First-principles data

When YCoC (P4/mmm) is calculated with r2SCAN, Reuss's bound at 300 K, the r2SCAN Reuss-averaged bulk modulus at room temperature is 126.6 GPa. When copper indium disulfide (P3m1) is calculated with HSE06, the calculated band gap is 1.32 eV. Experiment gives CuInS2 (chalcopyrite, I-42d) a band gap of 1.53 eV (300 K). We ran G0W0 from r2SCAN on AgCd₃ (Fm3̄m) and found that its τ_e at 2 eV (G₀W₀) is 17.8 fs, its electron inelastic mean free path λ at 2 eV in the G0W0 approximation is 28.7 nm, its electron inelastic mean free path λ at 5 eV in the G0W0 approximation is 5.7 nm, its G0W0 quasiparticle lifetime of holes 2 eV below the Fermi level is 15.6 fs and its inelastic scattering length of holes at 2 eV in the G0W0 approximation is 21.8 nm. We ran r²SCAN on NaLiTlBi(100) (P4/nmm) and found that its surface energy per unit area is 0.36 J/m². We ran derived from displacements and Berry phases for the dielectric response (r2SCAN+U) on manganese metatitanate-II and found that its frequency of the softest polar mode is 183 cm⁻¹. We ran r²SCAN on TiSnO₄ (Cmmm) and found that its ion-clamped dielectric constant is 5.24, its lowest zone-center optical phonon frequency is -113 cm⁻¹ and its highest Γ-point phonon frequency including LO–TO splitting is 802 cm⁻¹. We ran G0W0 with spin-orbit coupling on Na3BiSb2Se6 (P-1) and found that its calculated band gap is 1.53 eV. When ordered In₀.₅Al₀.₅F₂ (Cc) is calculated with HSE06, the calculated band gap is 2.97 eV. We ran linear response in r2SCAN on ordered Ga₀.₄Al₀.₆ (R3̄m) (spin-orbit: if heavy) and found that its λ is 0.61. When CdSc2S4 (Fd-3m) is calculated with r2SCAN+rVV10, the heat of formation is -1.83 eV/atom. We ran Boltzmann equation in r2SCAN, with Te's mass set to 79 on AgCuAl₂Te₄ (I4̄2m) (temperature: 300, mass of: Te, mass: 79.0) and found that its share of κ_lat due to interband phonon tunnelling at room temperature (r2SCAN, Boltzmann equation, mass substitution on one element) is 2.00 %, its four-phonon scattering fraction for heat-carrying modes at room temperature from the Boltzmann transport equation with r2SCAN and an altered atomic mass for one element is 19.0 %, its phonon mean free path at 50% cumulative lattice thermal conductivity at room temperature (BTE, r2SCAN, one element's mass changed) is 86.0 nm, its κ_L along a at room temperature (BTE, r2SCAN, one element's mass modified) is 4.05 W/m·K, its phonon thermal conductivity along the b axis at room temperature from r²SCAN Boltzmann transport calculations with the mass of one atomic species modified is 4.05 W/m·K and its c-axis lattice thermal conductivity at room temperature from the Boltzmann transport equation in r2SCAN with the atomic mass of one element altered is 2.87 W/m·K. We ran r²SCAN on Cs₃KHf₂O₆ (Pmc2₁) and found that its calculated band gap is 4.38 eV. When CuGa₄As₃Se₂ (I4̄m2) is calculated with HSE06, the calculated minimum vertical gap between the valence and conduction bands is 0.96 eV, the ρ is 5.32 g/cm³ and the decomposition energy ΔE_d (compound minus competing phases) is 9 meV/atom. We ran HSE06+D3 on GeSbSe₂F (C2/m) and found that its volume per atom is 21.6 Å3/atom. When Hf₁₆N₁₅ (Im3̄m) is calculated with r²SCAN, the spectral bandwidth of optical hyperbolicity is 0.00 eV, the chroma √(a*² + b*²) is 6, the L* value is 89, the red–green coordinate a* is -1, the CIELAB b* is 6 and the smallest eigenvalue of the plasma frequency tensor is 4.84 eV. We ran r2SCANh on lead(II) titanate (P6₃mc) and found that its calculated minimum vertical gap between the valence and conduction bands is 3.40 eV, its calculated E_g (with SOC) is 3.23 eV, its ρ is 7.81 g/cm³ and its decomposition energy ΔE_d (compound minus competing phases) is 44 meV/atom. When PbTiO3 (tetragonal, P4mm) is measured, the density is 7.94 g/cm³ (calculated from crystal structure).